Calculated properties

clean Re(0001), surface Re atom (bonded to 9 Re, and to N of the adsorbate; 0.1 Å above the adsorbate-free surface's top heavy atom; one of 2 alike) beside the adsorbed product of the step SiMe3(NMe2) → SiMe3* + NMe2*, θ = 0.95 nm⁻² | PBEsol ΔSCF on r2SCAN+rVV10 geometries (remark: its lab check passed, but had no case like this; the product may have lower forms) | core-level Re 4f7/2 binding energy (from the Fermi level, calibrated to one measured line) 40.42 eV | core-level Re 4f7/2 binding-energy shift (relative to the substrate's own line) -0.02 eV